{"formula": "β-phase Si3N4 (0001) surface functionalized with NH2 at 6.0 groups/nm² and NH at 6.0 groups/nm²", "case": "etch step (*N)SiF3 + CHF3(g) → *N(CHF2) + SiF4(g) (CHF3 breaking the last Si-N back bond; once the site has reacted with 2 HF), in-plane cell area of 1.50 nm²", "xc": "HSE06-D3(BJ)//r2SCAN+rVV10 with a ωB97M-V cluster correction", "remark": "not checked against measurements; a better way to the gas may need less", "desorption energy of the gaseous product [eV]": 0.38}
{"formula": "alpha-cristobalite SiO2 (101) surface, single silanol coverage 4.9 /nm²", "case": "reaction O-Co(C5H5)* + H2 → O-CoH* + CpH (co-reactant's ligand exchange; following O-H* + CoCp2 → O-Co(C5H5)* + CpH; the grafted Co is bonded to one O and one OH of the surface), surface supercell of 1.63 nm²", "xc": "rev-vdW-DF2//r2SCAN+rVV10", "remark": "not checked against measurements; the reference surface isn't in its lowest form", "desorption energy of the gaseous product [eV]": 1.64}
{"formula": "H-terminated Si(100)-(2×1) with one H per dimer atom", "case": "reaction Si-H* + InMe2(dmp) → Si-InMe(dmp)* + CH4 (ligand exchange on a hydrogen-ended surface; dmp = 3-dimethylaminopropyl), simulation cell of area 1.18 nm²", "xc": "HSE06-D3(BJ)//r2SCAN+rVV10 with a ωB97M-V cluster correction", "remark": "not checked against measurements; includes a rearrangement after desorption", "desorption energy of the gaseous product [eV]": -0.09}
{"formula": "GaN(0001) with Cl:Ga(top) = 3:4", "case": "ligand transfer Cl* + Hhfac → hfac* + HCl, which hands hfac to a top Ga atom (originally bonded to 3 N and 2 Cl), cell area 1.05 nm²", "xc": "rev-vdW-DF2//r2SCAN+rVV10", "remark": "not checked against measurements; includes a rearrangement after desorption; other bonds change too; the polar slab has an unscreened field", "desorption energy of the gaseous product [eV]": -0.16}